Computed values

- Ti2TaMo3 (Cmmm): DFT (r2SCAN) plasma frequency ω_p 6.93 eV, RMS Fermi velocity 4.42 ×10⁵ m/s, interconnect figure of merit ρλ 5.11 ×10⁻¹⁶ Ω m², ħω_p,min 6.41 eV, maximum plasma energy ħω_p 7.75 eV, product of resistivity and electron mean free path along the most favourable axis 4.11 ×10⁻¹⁶ Ω m²
- MoRh5Ga4 (#123): DFT (r2SCAN) plasma frequency ω_p 4.51 eV, RMS Fermi velocity 5.01 ×10⁵ m/s, interconnect figure of merit ρλ 14.8 ×10⁻¹⁶ Ω m², ħω_p,min 4.23 eV, maximum plasma energy ħω_p 4.64 eV, product of resistivity and electron mean free path along the most favourable axis 14.4 ×10⁻¹⁶ Ω m²